First-principles data

## YMgNi2Sn2 in P-3m1
PBEsol results
formation enthalpy: -0.5 eV per atom

## 2H β-gallium selenide
optB86b-vdW results
formation enthalpy: -0.6 eV per atom
lab value: GaSe (phase not stated): formation enthalpy -161.2 kJ/mol

## Sm2W3Si4 in No. 14
r2SCAN results
formation enthalpy: -0.5 eV per atom

## Fe3Pd in No. 225
r2SCAN results
formation enthalpy: 0.0 eV per atom

## Sr6Sn2O in No. 14
r2SCAN+rVV10 results
formation enthalpy: -1.2 eV per atom

## HgAu2GeSeS3 in No. 8
r2SCAN results
formation enthalpy: -0.2 eV per atom

## Hf36C in No. 164, non-spin-polarized
r2SCAN results
formation enthalpy: -0.1 eV per atom

## Cu2GaAlSe4 in No. 82
HSE06 results
formation enthalpy: -0.7 eV per atom

## Ba2PdCu in No. 160
r2SCAN results
formation enthalpy: -0.3 eV per atom

## Ba24Bi15VO64 in No. 160
r2SCAN results
formation enthalpy: -2.0 eV per atom

## BiCuP2Se6 in No. 148
r2SCAN+rVV10 results
formation enthalpy: -0.2 eV per atom

## Er2SbCl2 in P-3m1
r2SCAN+D4 results
formation enthalpy: -1.9 eV per atom

## CsRu2As2 in No. 139
r2SCAN results
formation enthalpy: -0.5 eV per atom

## tetraarsenic trisulfide in No. 62
HSE06+D3 results
formation enthalpy: -0.1 eV per atom

## Sc2Ga in P63/mmc, no spin
r2SCAN results
formation enthalpy: -0.5 eV per atom

## La2ZnO4 in No. 64
HSE06 results
formation enthalpy: -2.9 eV per atom

## ZrTaSb in No. 139
r2SCAN results
formation enthalpy: -0.5 eV per atom

## Ba7Al4Ge9 in No. 42
r2SCAN results
formation enthalpy: -0.6 eV per atom

## Ag7Au2 in No. 162
r2SCAN results
formation enthalpy: 0.0 eV per atom

## silver orthovanadate in No. 15
HSEsol results
formation enthalpy: -1.2 eV per atom

## Bi7TiSi8O28 in P1
r2SCAN results
formation enthalpy: -2.3 eV per atom

## Ba6PtTi5O18 in No. 156
HSE06 results
formation enthalpy: -3.0 eV per atom

## Mn2Ir in No. 65
r2SCAN results
formation enthalpy: -0.4 eV per atom

## LiHg2AlTe4 in Pmn21
r2SCAN+rVV10 results
formation enthalpy: -0.5 eV per atom

## Ti5CuSn3 in P63/mcm
r2SCAN results
formation enthalpy: -0.4 eV per atom

## Mn3GaAl2 in No. 65
r2SCAN results
formation enthalpy: -0.3 eV per atom

## sodium orthosilicate in No. 2
r2SCAN results
formation enthalpy: -2.3 eV per atom
lab value: formation enthalpy -503.5 kcal/mol, or -2.426 eV/atom (298 K)

## garnet-type Sr3Y2Ge3O12
r2SCAN results
formation enthalpy: -2.9 eV per atom

## LiScTe2 in No. 164
r2SCAN+rVV10 results
formation enthalpy: -1.4 eV per atom

## MnPt2Al4 in P4/mmm
r2SCAN results
formation enthalpy: -0.9 eV per atom

## Fe3GaAl in No. 166
r2SCAN results
formation enthalpy: -0.1 eV per atom

## Ca2Ni3O8 in C2/m
r2SCAN results
formation enthalpy: -1.7 eV per atom